Computed values

When SiGe [Imm2] is calculated with GFN1-xTB (tight binding), the lowest optical phonon at the zone centre (negative if imaginary) is 73.31 cm⁻¹.

When N3 Sc2 Y1 [P-3m1] (+2% [0001] uniaxial strain) is calculated with GGA-PBE, the lowest optical phonon at the zone centre (negative if imaginary) is 136.2 cm⁻¹.

We ran r2SCAN+rVV10 on wurtzite InAs [P63mc] and found that its lowest optical phonon at the zone centre (negative if imaginary) is 39.59 cm⁻¹.

When Hg2 Mg1 Se1 Te2 [P3m1] is calculated with revPBE+D3, the lowest optical phonon at the zone centre (negative if imaginary) is 12.59 cm⁻¹.

We ran PET-OMAD-S (machine-learned potential) on As1 Bi1 Ca4 [I4mm] (at 1.5 gigapascals) and found that its lowest optical phonon at the zone centre (negative if imaginary) is 71.34 cm⁻¹.

We ran PET-OMAD-S (machine-learned potential) on Ga1 Ir1 Li2 [F-43m] and found that its lowest optical phonon at the zone centre (negative if imaginary) is 172.5 cm⁻¹.

We ran PET-OMat-S (machine-learned potential) on PtS [P42/mmc] and found that its lowest optical phonon at the zone centre (negative if imaginary) is 106.4 cm⁻¹.

We ran GGA-PBE on Cd1 Se1 Te1 Zn1 [R3m] ((10-10)-plane biaxial strain: +1.2%) and found that its lowest optical phonon at the zone centre (negative if imaginary) is -99.15 cm⁻¹.

When hexagonal chromium disilicide ((0001)-plane biaxial strain: -2.25%) is calculated with GGA-PBEsol, the lowest optical phonon at the zone centre (negative if imaginary) is 209.9 cm⁻¹.

We ran PET-OMat-S (machine-learned potential) on Hf2 N4 Si1 [Cc] and found that its lowest optical phonon at the zone centre (negative if imaginary) is 69.28 cm⁻¹.

We ran DFT-LDA on Al1 Cu1 [P-6m2] (-0.75% [0001] uniaxial strain) and found that its lowest optical phonon at the zone centre (negative if imaginary) is 186.8 cm⁻¹.

When Mg5 S3 Se2 [I-4m2] is calculated with PET-OMAD-S (machine-learned potential), the lowest optical phonon at the zone centre (negative if imaginary) is 50.97 cm⁻¹.

When fluorite-type platinum dialuminide [Fm-3m] is calculated with GGA-PBEsol, the lowest optical phonon at the zone centre (negative if imaginary) is 240.9 cm⁻¹.

When Nb1 O6 Pb2 Sn1 [P4/mmm] is calculated with MACE-MPA-0 (machine-learned potential), the lowest optical phonon at the zone centre (negative if imaginary) is -83.10 cm⁻¹.

When As1 Ga1 In1 Sb1 [R3m] is calculated with PW91, the lowest optical phonon at the zone centre (negative if imaginary) is 43.46 cm⁻¹.

When MgAg5P [P4/mmm] is calculated with PET-OMat-S (machine-learned potential), the lowest optical phonon at the zone centre (negative if imaginary) is 64.67 cm⁻¹.